Computed values

At the r2SCAN meta-GGA level, Sc2La2Ge2H (I4/mmm, No. 139) shows a mean Bader charge on lanthanum atoms of 1.24 e, a mean Bader charge on scandium atoms of 1.36 e, a mean Bader charge on germanium atoms of -2.16 e and a mean Bader charge on hydrogen atoms of -0.87 e. According to r2SCAN meta-GGA, Sn3Ti10Sb3 (P-62m, No. 189) has a mean Bader charge on titanium atoms of 0.99 e, a mean Bader charge on tin atoms of -1.63 e and a mean Bader charge on antimony atoms of -1.69 e. According to r2SCAN+U, Bi3FeO6 (Cmc21) has a mean Bader charge on bismuth atoms of 1.95 e, a mean Bader charge on iron atoms of 1.75 e and a mean Bader charge on oxygen atoms of -1.27 e. According to r2SCAN meta-GGA, Mo8WNb3 (Immm, No. 71) has a mean Bader charge on niobium atoms of 0.66 e, a mean Bader charge on tungsten atoms of -0.31 e and a mean Bader charge on molybdenum atoms of -0.21 e. At the r2SCAN meta-GGA level, Ag2FrF7 (C2/c, No. 15) shows a mean Bader charge on francium atoms of 0.98 e, a mean Bader charge on silver atoms of 1.54 e and a mean Bader charge on fluorine atoms of -0.58 e. According to r2SCAN meta-GGA, Al2Fe7La3 (R-3m, No. 166) has a mean Bader charge on lanthanum atoms of 1.10 e, a mean Bader charge on iron atoms of -0.63 e and a mean Bader charge on aluminum atoms of 0.57 e. According to r2SCAN+U+rVV10, V16FeO41 (Pmm2, No. 25) has a mean Bader charge on iron atoms of 1.80 e, a mean Bader charge on vanadium atoms of 2.32 e and a mean Bader charge on oxygen atoms of -0.95 e. At the r2SCAN+rVV10 level, C4H10N4O2 (C2/c, No. 15) shows a mean Bader charge on carbon atoms of 0.31 e, a mean Bader charge on hydrogen atoms of 0.08 e, a mean Bader charge on oxygen atoms of -0.58 e and a mean Bader charge on nitrogen atoms of -0.23 e.